- Sn₂SiGe₃ in P3m1, No. 156, Bi substituting for Sn (next to 3 Ge and 1 Sn), 1 in 12: DFT (PBE) calculated gap between filled and empty levels 0.000 eV
- ordered Cd₀.₅Zn₀.₅O in R3m, No. 160: WC calculated gap between filled and empty levels 0.000 eV
- beta-trigermanium tetranitride in P6₃/m, No. 176, neutral Ge vacancy defect, 28-atom cell: PBEsol0 calculated gap between filled and empty levels 1.988 eV, net spin moment of the cell 4 μB, largest spin moment on one atom 0.669 μB
- ordered Zn₀.₂₅Cd₀.₇₅O in P4̄3m, No. 215, neutral Cd vacancy defect, 32-atom cell: DFT (PBE) calculated gap between filled and empty levels 0.000 eV
- ordered Sn₀.₁Ge₀.₉ in Cm, No. 8, neutral Ge vacancy defect (site 6 of 9), 30-atom cell: DFT (PBEsol) calculated gap between filled and empty levels 0.000 eV
- magnesium thiochromite in Fd3̄m, No. 227, Pd substituting for Cr, 12.5% Pd: r2SCAN meta-GGA calculated gap between filled and empty levels 0.000 eV
- periclase (magnesium monoxide), neutral interstitial F atom, 54-atom cell: PBEsol0 calculated gap between filled and empty levels 4.427 eV, net spin moment of the cell 1 μB, largest spin moment on one atom 0.661 μB
- ordered W₀.₅Mo₀.₅Te₂ in P3̄m1, No. 164, P substituting for Te (site 2 of 4), 12.5% P: rVV10 calculated gap between filled and empty levels 0.000 eV
- ordered AlSe₀.₂₅S₀.₇₅ in P3m1, No. 156, Cl substituting for Se, 1 in 4: HSEsol calculated gap between filled and empty levels 0.000 eV
- scandium aluminum nitride (ScAl₂N₃) in P3̄m1, No. 164, neutral interstitial H atom, 36-atom cell: r2SCAN0 calculated gap between filled and empty levels 1.431 eV, largest spin moment on one atom 0.208 μB
- ordered In₀.₂₅Ga₀.₇₅Se₀.₅S₀.₅ in P3m1, No. 156, Ge substituting for Ga (next to 1 In and 3 Se), 16.7% Ge: RPBE calculated gap between filled and empty levels 0.000 eV
- ordered Hf₀.₅Ti₀.₅O₂ in P2₁2₁2, No. 18, Ta substituting for Hf, 1 in 4: PBE0 calculated gap between filled and empty levels 0.000 eV
- ordered Cd₀.₂₅Zn₀.₇₅O in P3m1, No. 156: DFT (PBE) calculated gap between filled and empty levels 0.180 eV
- Ga4P2AsSb in P3m1, Hg substituting for Ga (next to 1 As and 3 P), 6.25% Hg: DFT-LDA calculated gap between filled and empty levels 0.000 eV
- ordered AgIn₀.₅Al₀.₅Se₂ in I4̄, No. 82, Ge substituting for Al, 1 in 4: DFT (PBEsol) calculated gap between filled and empty levels 0.000 eV
- PbCdSSe in R3m, neutral S vacancy, 28-atom cell: r2SCAN+rVV10 (remark: doubtful) calculated gap between filled and empty levels 0.309 eV
- ordered Sn₀.₅Si₀.₅O₂ in Cmmm, No. 65, N substituting for O (3-fold site), 1 in 16: HSE06 hybrid DFT calculated gap between filled and empty levels 2.609 eV, net spin moment of the cell 1 μB, largest spin moment on one atom 0.594 μB
- SnSi₂CGe₂ in P3m1, No. 156, neutral Sn vacancy defect, 24-atom cell: r2SCAN meta-GGA calculated gap between filled and empty levels 0.000 eV
- ordered Si₀.₁₂₅Ge₀.₈₇₅ in P3m1, No. 156, neutral Ge vacancy defect (site 3 of 7), 72-atom cell: DFT (PBEsol) calculated gap between filled and empty levels 0.000 eV
- hexagonal-diamond germanium in P6₃/mmc, No. 194, under +2.4% of biaxial strain in the (0001) plane: DFT-LDA calculated gap between filled and empty levels 0.000 eV
- palladium ditelluride in Pa3̄, No. 205, Pt substituting for Pd, 1 in 8: HSE06@PBE (remark: doubtful) calculated gap between filled and empty levels 0.074 eV
- ordered In₀.₅Ga₁.₅S₃ in R3, No. 146, neutral In self-interstitial, 30-atom cell: DFT (PBE) calculated gap between filled and empty levels 0.000 eV, calculated widest gap near the Fermi level 0.204 eV
- Ge6Si in C2/m: DFT (PBEsol) calculated gap between filled and empty levels 0.059 eV
- InAlSbBi in R3m: DFT-LDA calculated gap between filled and empty levels 0.000 eV